We ran LDA on r2SCAN+rVV10 geometries on a free-standing Hf<sub>0.5</sub>Zr<sub>0.5</sub>O<sub>2</sub> slab (parent phase: polar orthorhombic Pca21, orientation: (001), cation layers: 6) (polar axis c, Hf and Zr in alternate planes, 1×2 cell, with 2 × (OH⁻ added on the positive face and H⁺ added on the negative face), doped with 1 Ti for Hf per 53 Å² cell, dopants in the outermost cation layer at the polarization's negative face) (remark: not checked against measurements) and found that its solution energy relative to rutile TiO<sub>2</sub> and monoclinic HfO<sub>2</sub> is -0.400 eV per Ti.

When Ta(NMe2)5 adsorbed on bare Ge(100), with buckled dimers (p(2×2)) (intact molecule, surface coverage 0.78 nm^-2) is calculated with RPBE-D3//r2SCAN+rVV10 (remark: the same calculation in r2SCAN+rVV10 missed its lab check; partly dissociated, with a bond stretched by over 18%; at best metastable, as a reacted form is lower in r2SCAN+rVV10), the adsorption energy, defined as E(adsorbate/surface) − E(surface) − E(free adsorbate) is -1.03 eV.

When the gas-phase reaction Bi(NEtMe)3 → BiH(NEtMe)2 + MeN=CHMe is calculated with transition-state theory on PBE0-D3(BJ) (remark: not checked against measurements), the decadic logarithm of k∞ in s⁻¹ at a temperature of 200 °C is -6.8, the decadic logarithm of k∞ in s⁻¹ at a temperature of 300 °C is -3.2 and the decadic logarithm of k∞ in s⁻¹ at a temperature of 400 °C is -0.7.

When an interstitial O<sub>2</sub> molecule in 3:2:1 amorphous In-Ga-Zn oxide (ratio In:Ga:Zn) (adjacent to a void, where the charge 0 state is a triplet O<sub>2</sub> molecule with one O bound to In (2.39 Å) and one bound to no metal) is calculated with HISS (remark: a learned potential made the glass; not checked against measurements, and a related check on crystals missed; one site in one model), the E<sub>CBM</sub> - E(0/2-) is 1.38 eV, the E<sub>CBM</sub> - E(0/1-) is 1.57 eV and the E<sub>CBM</sub> - E(1-/2-) is 1.19 eV.